First-principles data

Calculations on SrAu2Ge2 (I4/mmm) (r2SCAN-relaxed structure) with r2SCAN + spin-orbit coupling yield a mean Fermi velocity vF of 9.55 ×10⁵ m/s.
Calculations on HfSb (Cmcm) (crystal structure from r²SCAN, cell edges a, b, c in order of increasing length) with LAK yield a mean Fermi velocity vF of 3.19 ×10⁵ m/s.
Calculations on Cs3Cu8Se6 (C2/m) (r2SCAN structure, axes b < c < a) with r2SCAN yield a mean Fermi velocity vF of 2.45 ×10⁵ m/s.
With PBEsol, we obtain for Na2CdSn (P6_3/mmc) (r2SCAN-relaxed structure) (remark: its Fermi surface is small, so slight doping could change this greatly) a mean Fermi velocity vF of 4.31 ×10⁵ m/s.
With PBEsol, we obtain for Heusler LuNi2Sn (r2SCAN-relaxed structure) a mean Fermi velocity vF of 4.16 ×10⁵ m/s.
Calculations on Mo3Pd2N (P4132) (r2SCAN structure) with r2SCAN yield a mean Fermi velocity vF of 2.36 ×10⁵ m/s.
Calculations on TiP-type HfP (P63/mmc) (r2SCAN structure) with r2SCAN yield a mean Fermi velocity vF of 5.80 ×10⁵ m/s.
With PBEsol, we obtain for NbRuB (Pmma) (r2SCAN-relaxed structure, b < c < a) a mean Fermi velocity vF of 3.19 ×10⁵ m/s.
Calculations on Ca7Tl3N2 (Cmmm) (r2SCAN structure, axes c < a < b) with LAK yield a mean Fermi velocity vF of 5.42 ×10⁵ m/s.
Calculations on HfGeTe (P4/nmm) (r2SCAN-relaxed structure) with r2SCAN yield a mean Fermi velocity vF of 8.28 ×10⁵ m/s.
Calculations on Mg2Ir5BeB2 (P4/mbm) (r2SCAN-relaxed structure) with LAK yield a mean Fermi velocity vF of 7.00 ×10⁵ m/s.
With r2SCAN, we obtain for ZrTiTe4 (P2/m) (r2SCAN-relaxed structure, b < c < a) (remark: without dispersion, so weakly bound layers or chains may lie too far apart) a mean Fermi velocity vF of 4.31 ×10⁵ m/s.
Calculations on S phase (Al2CuMg) (r2SCAN-optimized geometry with lattice parameters a < c < b) with PBEsol yield a mean Fermi velocity vF of 10.3 ×10⁵ m/s.
With LAK, we obtain for CsCl-type CaTl (Pm-3m) (r2SCAN-relaxed structure) a mean Fermi velocity vF of 11.0 ×10⁵ m/s.
Calculations on Mo2NiB2 (Immm) (crystal structure from r²SCAN, cell edges a, b, c in order of increasing length) with PBEsol yield a mean Fermi velocity vF of 3.74 ×10⁵ m/s.
Calculations on Nb5Si3B (P6_3/mcm) (r2SCAN-relaxed structure) with HSE06 yield a mean Fermi velocity vF of 4.81 ×10⁵ m/s.